Compound  System  Method  Remark  Result
indium gallium oxide (amorphous, 1 In per 2 Ga)  O atom (neighbours Ga at 1.88 Å (which has 5 O), Ga at 1.90 Å (4 O), Ga at 1.92 Å (4 O)), defect-free, melt-quenched sample 4, broadened by 1 eV, energy scale aligned to the experimental peak of ZnO  r²SCAN with half a core hole  not checked against measurements; a learned potential made the glass  O K-edge XAS peak cross-section (1st of 4 peaks) 1.20 Mb; O K-edge XAS peak cross-section (peak 2 of 4) 1.16 Mb; O K-edge NEXAFS cross section at the 3rd of 4 maxima 0.94 Mb; oxygen K-edge X-ray absorption cross section at peak 4 of 4 0.49 Mb
hydroxylated alpha-Al₂O₃ (0001) carrying 15.3 × 10¹⁴ bridging OH/cm²  band of the O-H stretch of hydrogen-bonded OH bonded to two Al (the lower in wavenumber of 2 such; one mode per cell) at the reacting site after the step O-H* + (O)2MoF4* → (O)3MoF3* + HF (earlier: MoF6 binds at O-H and loses F as HF, then the grafted group loses F as HF to another O-H), cell area 1.4 nm²  r²SCAN+rVV10  such values missed their lab check in r2SCAN+rVV10; the product may have lower forms  harmonic wavenumber 3564 cm⁻¹; ω_harm (D in place of H) 2596 cm⁻¹